Calculated properties

Crystal  Symmetry  System  Method  Result
Sn2STe3  P-3m1, trigonal  -  rev-vdW-DF2  density 6.237 g/cm^3; mean nearest-neighbor separation 2.906 angstrom; lattice parameter a 8.415 angstrom; unit-cell edge length c 5.663 angstrom; average nearest-neighbor distance at the 6-coordinate Sn site 2.959 angstrom
GeSiO4  Cmmm, orthorhombic  -  DFT (PBEsol)  density 5.286 g/cm^3; mean nearest-neighbor separation 1.809 angstrom; lattice parameter a 6.062 angstrom; b-axis lattice constant 6.129 angstrom; unit-cell edge length c 2.785 angstrom; average nearest-neighbor distance at the 6-coordinate Ge site 1.881 angstrom
Sr3ZnS4  P4/mmm, tetragonal  -  DFT (PBEsol)  density 3.876 g/cm^3; mean nearest-neighbor separation 2.715 angstrom; lattice parameter a 4.142 angstrom; unit-cell edge length c 11.40 angstrom; average nearest-neighbor distance at the 6-coordinate Zn site 2.809 angstrom
GdLu5N6  C2/m, monoclinic  -  DFT (PBEsol)  density 11.60 g/cm^3; mean nearest-neighbor separation 2.344 angstrom; lattice parameter a 5.807 angstrom; b-axis lattice constant 10.06 angstrom; unit-cell edge length c 5.805 angstrom; conventional unit-cell parameter β 109.5 deg
V2Pt3S5Se5  P3m1, trigonal  -  r²SCAN+D3(BJ)  density 6.977 g/cm^3; mean nearest-neighbor separation 2.445 angstrom; lattice parameter a 3.546 angstrom; unit-cell edge length c 27.16 angstrom; average nearest-neighbor distance at the 6-coordinate V site 2.469 angstrom
ScTi2VO6  R3, rhombohedral  R3 order with 62% unlike pairs  r2SCAN meta-GGA  density 4.434 g/cm^3; mean nearest-neighbor separation 1.988 angstrom; lattice parameter a 5.159 angstrom; unit-cell edge length c 28.04 angstrom
PbSn2MgTe4  Pmm2  -  r2SCAN meta-GGA  density 6.408 g/cm^3; mean nearest-neighbor separation 3.097 angstrom; lattice parameter a 4.463 angstrom; b-axis lattice constant 6.347 angstrom; unit-cell edge length c 8.960 angstrom; average nearest-neighbor distance at the 2-coordinate Mg site 2.996 angstrom
Sb2B3N5  I-4m2, tetragonal  -  r2SCAN meta-GGA  density 6.162 g/cm^3; mean nearest-neighbor separation 1.793 angstrom; lattice parameter a 2.794 angstrom; unit-cell edge length c 23.89 angstrom; average nearest-neighbor distance at the 4-coordinate Sb site 2.211 angstrom
Au4Ge  I4/m  -  r2SCAN meta-GGA  density 16.20 g/cm^3; mean nearest-neighbor separation 2.852 angstrom; lattice parameter a 6.479 angstrom; unit-cell edge length c 4.203 angstrom; average nearest-neighbor distance at the 12-coordinate Ge site 2.920 angstrom
YBiTe  P4/nmm, tetragonal  -  DFT (PBEsol)  density 8.190 g/cm^3; mean nearest-neighbor separation 3.109 angstrom; lattice parameter a 4.332 angstrom; unit-cell edge length c 9.194 angstrom; average nearest-neighbor distance at the 9-coordinate Y site 3.267 angstrom
TaMo2Te6  P-6m2, hexagonal  -  r²SCAN+rVV10  density 7.709 g/cm^3; mean nearest-neighbor separation 2.749 angstrom; lattice parameter a 3.594 angstrom; unit-cell edge length c 21.92 angstrom; average nearest-neighbor distance at the 6-coordinate Ta site 2.780 angstrom
GdAg2In  P4/mmm, tetragonal  P4/mmm order with 33% unlike pairs  DFT (PBEsol)  density 9.355 g/cm^3; mean nearest-neighbor separation 3.019 angstrom
Zn3InAlS6  R3, rhombohedral  -  HSE06 hybrid DFT  density 3.668 g/cm^3; mean nearest-neighbor separation 2.298 angstrom; lattice parameter a 6.665 angstrom; unit-cell edge length c 18.72 angstrom; mean radius of the first coordination shell around the sulfur site 2.365 angstrom
Ca2PdGa3  Fmmm, orthorhombic  -  r2SCAN meta-GGA  density 5.161 g/cm^3; mean nearest-neighbor separation 2.742 angstrom; lattice parameter a 7.318 angstrom; b-axis lattice constant 8.964 angstrom; unit-cell edge length c 15.53 angstrom; average nearest-neighbor distance at the 12-coordinate Ca site 3.169 angstrom
YSeO3F  P-1, triclinic  -  DFT (PBEsol)  density 4.074 g/cm^3; mean nearest-neighbor separation 1.865 angstrom; lattice parameter a 4.328 angstrom; b-axis lattice constant 6.482 angstrom; unit-cell edge length c 6.927 angstrom; average nearest-neighbor distance at the 7-coordinate Y site 2.273 angstrom
HfSiGe2  Amm2  -  r2SCAN meta-GGA  density 6.704 g/cm^3; mean nearest-neighbor separation 2.526 angstrom; lattice parameter a 2.991 angstrom; b-axis lattice constant 9.380 angstrom; unit-cell edge length c 12.42 angstrom; average nearest-neighbor distance at the 4-coordinate Hf site 2.765 angstrom